Simulation summary

| compound | space group | system | method | remark | result |
|---|---|---|---|---|---|
| FeCoNi | P3m1 | - | LDA | doubtful: it includes the strain energy of another functional's geometry | E_form 0.05 eV atom⁻¹ |
| Nb2CoNiSi2 | R-3m | constrained to the W2CoNiSi2 lattice | PBEsol | - | density of states N(E) averaged over approximately EF ± 0.2 eV 0.905 states/eV per atom |
| SrTaSbO6 | F-43m | - | PBEsol | - | effective mass of electrons 0.37 m₀ |
| ordered Cd0.8Hg0.2Te | Imm2 | +0.5% uniaxial strain parallel to [100] | LDA | - | effective mass of electrons 0.03 m₀ |
| FePtNi3 | I4mm | biaxially strained by +2% in the (001) plane | PBEsol | - | density of states N(E) averaged over approximately EF ± 0.2 eV 1.427 states/eV per atom; spin polarisation of the electronic states near the Fermi level -70.97 %; largest atomic spin magnetic moment 2.821 μB |
| ordered Ga0.75Al0.25N | Pm | - | PET-OMAD-S+D3(BJ) (machine-learned potential) | - | cell volume per atom 11.0 Å3/atom |
| SnGe3Se4 | Pm | +3% biaxial strain in the (001) plane | PBE0 | - | theoretical energy gap 1.99 eV |
| CuCa2GaSe4 | I-42m | - | PET-OMat-S (machine-learned potential) | - | lowest ω_opt(Γ) (< 0 if imaginary) 51.65 cm^-1 |